Calculated properties

Crystal & Space group & System & Method & Remark & Surface energy [J/m^2] \\
\hline
Pb15BiTe16 (210) surface & Im-3m, #229 & - & r²SCAN & - & 0.3 \\
Ni4ScSb3O12 (011) surface & P1, #1 & - & r2SCAN+U+rVV10 & may be polar & 1.2 \\
TiSnO4 (021) surface & Pmn21, #31 & - & r²SCAN & - & 1.1 \\
GdMgPd (21-30) surface & P-62m, #189 & - & r²SCAN & - & 1.1 \\
Rb6PdGe2 (10-11) surface & R-3m, #166 & - & GGA-PBEsol & perhaps lowered by a distortion & 0.1 \\
ScSnTe3 & P21/m & (001) surface & r²SCAN & - & 0.0 \\
LiReO3 & R3c & (0001) surface & r2SCAN+rVV10 & - & 1.5 \\
ordered Zr0.9375Ti0.0625O2 (101) surface & P1, #1 & - & r²SCAN & - & 1.4 \\